Simulation summary

wurtzite GaN in P63mc, Cd on Ga's site next to F on N's site, charge 0, spin 1/2, about C1 symmetry, nucleus: F with 2 Ga at 1.96 Å and 1 Cd at 2.36 Å, part of the defect, 2.48 Å from the atom with the most spin | hybrid DFT (HSE06) (remark: this charge is never the stable one; in a test radical the isotropic part was over 25% off the all-electron value) | principal ¹⁹F hyperfine value (smallest in size): 1472 MHz | principal ¹⁹F hyperfine value (middle in size): 1473 MHz | principal ¹⁹F hyperfine value (largest in size): 1735 MHz | core-polarization part of the isotropic ¹⁹F hyperfine coupling: -23.9 MHz
monoclinic ZrO₂, Nb at the Zr position complexed with interstitial F, charge +1, spin 1/2, about C1 symmetry, nucleus: F with 2 O at 2.11 to 2.36 Å and 3 Zr at 2.25 to 2.44 Å, part of the defect, 2.11 Å from the atom with the most spin | hybrid DFT (HSE06) (remark: a lower, rearranged state exists; in a test radical the isotropic part was over 25% off the all-electron value) | principal ¹⁹F hyperfine value (smallest in size): 135 MHz | principal ¹⁹F hyperfine value (middle in size): 141 MHz | principal ¹⁹F hyperfine value (largest in size): 665 MHz | core-polarization part of the isotropic ¹⁹F hyperfine coupling: -121 MHz
HfSiO₄ in No. 141, F at the O position complexed with a vacant O site, charge 0, spin 1/2, about Cs symmetry, nucleus: F with 2 Hf at 2.06 to 2.27 Å and 1 Si at 2.35 Å, part of the defect, 2.35 Å from the atom with the most spin | hybrid DFT (HSE06) (remark: this charge is never the stable one; in a test radical the isotropic part was over 25% off the all-electron value) | principal ¹⁹F hyperfine value (smallest in size): 474 MHz | principal ¹⁹F hyperfine value (middle in size): 476 MHz | principal ¹⁹F hyperfine value (largest in size): 633 MHz | core-polarization part of the isotropic ¹⁹F hyperfine coupling: -25.3 MHz
θ-Al₂O₃ in No. 12, F at the O position complexed with Mg at the Al position, charge +1, spin 1/2, on the O site with 3 Al at a mean 1.83 Å and the Al site with 6 O at a mean 1.93 Å, about C1 symmetry, nucleus: F with 2 Al at 1.78 to 2.09 Å and 1 Mg at 2.13 Å, part of the defect, 3.11 Å from the atom with the most spin | hybrid DFT (HSE06) (remark: HSE06, which gave the structure, may spread the hole too far; in a test radical the isotropic part was over 25% off the all-electron value) | principal ¹⁹F hyperfine value (smallest in size): -0.16 MHz | principal ¹⁹F hyperfine value (middle in size): -4.16 MHz | principal ¹⁹F hyperfine value (largest in size): -4.87 MHz | core-polarization part of the isotropic ¹⁹F hyperfine coupling: 0.20 MHz